Simulation summary

| Crystal | Space group | System | Functional | Remark | Principal value of A(²⁵Mg) with the lowest magnitude [MHz] | Intermediate-magnitude principal value of the ²⁵Mg hyperfine tensor [MHz] | ²⁵Mg HFC principal component A_ii (largest in magnitude) [MHz] |
|---|---|---|---|---|---|---|---|
| bixbyite In2O3 | Ia-3, No. 206 | Mg–Zr complex (Mg_{In}–Zr_{In}), charge +1, spin 1/2, on the In site with 6 O at a mean 2.18 Å and the In site with 6 O at a mean 2.19 Å, about C1 symmetry, nucleus: Mg with 6 O at 2.12 to 2.20 Å, part of the defect, 2.19 Å from the atom with the most spin | HSE | the isotropic part lacks core polarization | 1.56 | 2.23 | 2.23 |
| cubic diamond (C) | - | Al–Mg complex (Al_{C}–Mg_{C}), charge 0, spin 1/2, about Cs symmetry, nucleus: Mg with 9 C at 1.82 to 2.09 Å and 1 Al at 2.16 Å, part of the defect, 3.59 Å from the atom with the most spin | HSE | the isotropic part lacks core polarization | 0.10 | 2.14 | 2.29 |
| MgO | Fm-3m, No. 225 | Na–vacancy complex (Na_{Mg}–V_{Mg}), charge -1, spin 1, about C2v symmetry, nucleus: Mg with 6 O at 2.02 to 2.17 Å, 2.17 Å from the atom with the most spin, mean of 2 alike | HSE | the isotropic part lacks core polarization | 1.40 | 2.86 | 2.87 |
| β-Ga2O3 | C2/m | Cl on O's site next to Mg on Ga's site, charge +1, spin 1/2, on the O site with 3 Ga at a mean 1.91 Å and the Ga site with 6 O at a mean 2.00 Å, about C1 symmetry, nucleus: Mg with 5 O at 1.95 to 2.17 Å and 1 Cl at 2.40 Å, part of the defect, 2.17 Å from the atom with the most spin | HSE | the isotropic part lacks core polarization | 1.26 | 2.07 | 2.09 |
| monoclinic HfO2 | - | Mg–Y complex (Mg_{Hf}–Y_{Hf}), charge 0, spin 1/2, about C1 symmetry, nucleus: Mg with 6 O at 1.98 to 2.30 Å, part of the defect, 2.3 Å from the atom with the most spin | HSE | the isotropic part lacks core polarization | 0.27 | 0.95 | 1.07 |